Task: estimate the HSE06 result for orthorhombic Li2SiTe3 in Cmc21.
Answer: volume per atom 29.8 Å³/atom

Task: estimate the r2SCAN result for monoclinic CoRhGeO5 in P21/c (nonmagnetic calculation).
Answer: volume per atom 9.4 Å³/atom

Task: estimate the r2SCAN+rVV10 result for tetragonal MgAl2Te4 in I-42m.
Answer: volume per atom 31.9 Å³/atom

Task: estimate the r2SCAN+rVV10 result for monoclinic Ra3SnSi3Se in Cc.
Answer: volume per atom 34.1 Å³/atom

Q: What does r2SCAN give for Mn5Rh4Au4Sn in P4/nmm?
A: The volume per atom is 15.6 Å³/atom.

Q: What does r2SCAN give for KNaB2Te2O10 in Pna21?
A: The volume per atom is 11.8 Å³/atom.

Q: What does r2SCAN+rVV10 give for monoclinic LiScHfZrS6 in C2?
A: The volume per atom is 21.2 Å³/atom.

Task: estimate the r2SCAN+rVV10 result for monoclinic AgBi2O2(PO4) in P21.
Answer: volume per atom 14.2 Å³/atom

Task: estimate the PBEsol result for orthorhombic Ca7Al4Ge6 in Cmmm.
Answer: volume per atom 23.5 Å³/atom

Q: What does r2SCAN give for Pd3PbSnGe in Pnma?
A: The volume per atom is 19.2 Å³/atom.

Task: estimate the r2SCAN result for Ni2Pt in I4/mmm.
Answer: volume per atom 12.3 Å³/atom

Task: estimate the r2SCAN+rVV10 result for LaIr4Sn3Sb9 in R3.
Answer: volume per atom 23.9 Å³/atom

Q: What does r2SCAN give for SmBe2Si2 in I4/mmm?
A: The volume per atom is 15.2 Å³/atom.

Task: estimate the rev-vdW-DF2 result for Ge3As2Te6 in P63mc.
Answer: volume per atom 27.6 Å³/atom

Q: What does r2SCAN+U give for monoclinic CsCe12O24 in P2/m?
A: The volume per atom is 15.3 Å³/atom.

Task: estimate the r2SCAN+rVV10 result for BiVWO7 in P-1.
Answer: volume per atom 12.7 Å³/atom